Computed values

Si6GeC5 (P31m, no. 157), +3% [11-20] uniaxial strain by PET-MAD-S 1.6+D3(BJ) (machine-learned potential) -> energy relative to the unstrained cell 11.75 meV/atom, uniaxial stress, positive in tension 10.67 GPa
ordered GdGe0.5Si0.5 (Amm2, no. 38) by PBE -> density of states within about 0.2 eV of the Fermi level 0.681 states/eV per atom, mean Fermi velocity 3.284 10⁵ m/s, spin polarisation near the Fermi level -25.53 %, largest spin moment on one atom 7.056 μB
C14 TaCo2 (P63/mmc) by PBEsol -> density of states within about 0.4 eV of the Fermi level 1.407 states/eV per atom
cubic rubidium sulfide by PBEsol (remark: without LO-TO splitting) -> highest zone-center phonon frequency 146 cm⁻¹
Ni3In2 (R-3m) by PET-OMat-S (machine-learned potential) (remark: without LO-TO splitting) -> highest zone-center phonon frequency 246 cm⁻¹
GeSi2O6 (C2, no. 5), constrained to the SnSi2O6 lattice by mBJ -> calculated smallest direct gap 6.611 eV
HfGeSi2O8 (I-4m2, no. 119) by LDA (remark: doubtful: it includes the strain energy of another functional's geometry) -> formation energy -2.90 eV per atom
AuNiO2 (P63/mmc, no. 194), -3% [1-100] uniaxial strain by LDA -> density of states within about 0.2 eV of the Fermi level 0.621 states/eV per atom, spin polarisation near the Fermi level 33.81 %, largest spin moment on one atom 0.338 μB
ordered Mg0.5Zn0.5O (P3m1, no. 156) by rigid-ion Morse (force field) -> elastic Debye temperature 418.4 K
wurtzite Si0.5Ge0.5 (P63mc, no. 186), +2.4% (10-10) biaxial strain, out-of-plane dimension fixed by PBE -> energy relative to the unstrained cell 14.24 meV/atom, mean in-plane stress, positive in tension 4.069 GPa
MoSeTe, sheet, +1% biaxial strain in its plane by PET-MAD-S 1.6 (machine-learned potential) (remark: without LO-TO splitting) -> highest zone-center phonon frequency 311 cm⁻¹
tetragonal barium titanate, -2% (110) biaxial strain by PBEsol -> calculated band gap 1.80 eV [observed: BaTiO3 (P4mm): band gap 3.2 eV (undoped)]